Rh2NbGa (space group I4/mmm) was studied in r2SCAN meta-GGA (remark: metallic, and in good metals electrons carry most of the heat), where its K/G equals 3.00, its longitudinal sound velocity equals 5.66 km s⁻¹, its S-wave velocity V_S equals 2.72 km s⁻¹, its mean sound speed equals 3.06 km s⁻¹, its characteristic Debye temperature Θ equals 372 K and its κ_min equals 1.0 W/m·K. Within r²SCAN+rVV10, HfP2S8 (space group P-4n2, tetragonal) is found to have a m_h* (∥ c) of 0.63 m_0.